Computed values

| Formula | System | Method | Remark | Result |
|---|---|---|---|---|
| dissociation step Zn(C<sub>2</sub>H<sub>5</sub>)<sub>2</sub>(ad) → Zn(C<sub>2</sub>H<sub>5</sub>)(ad) + C<sub>2</sub>H<sub>5</sub>(ad) on Mo(110) precovered with 3.6 × 10¹⁴ C<sub>2</sub>H<sub>5</sub>/cm² | simulation cell of 1.12 nm² in the surface plane | harmonic transition-state theory on RPBE//rev-vdW-DF2 | the layer rearranges into a higher form than its reference, and a lower one may exist; an adsorbed state may be short-lived; may be too fast, as any rise to the separated fragments isn't counted; the reactant is unbound in this method, so this means little | lg(k<sub>fwd</sub>/s⁻¹) at 200 °C 13.0; lg(k<sub>fwd</sub>/s⁻¹) at 300 °C 13.1; lg(k<sub>fwd</sub>/s⁻¹) at 400 °C 13.1 |
| SiH<sub>2</sub>* dissociation to SiH* + H* at the (100) surface of iridium | - | harmonic transition-state theory on rev-vdW-DF2 | this method missed its lab check on barriers; no saddle was found on the path | lg(k<sub>fwd</sub>/s⁻¹) at 200 °C 13.0; lg(k<sub>fwd</sub>/s⁻¹) at 300 °C 13.1; lg(k<sub>fwd</sub>/s⁻¹) at 400 °C 13.1; lg(k<sub>rev</sub>/s⁻¹) at 300 °C, site-normalised, unit coverages -1.7 |